r2SCAN+rVV10 run on Ti5In2Sn (I4/mmm) finished: density of states within about 0.4 eV of the Fermi level = 0.950 states/eV per atom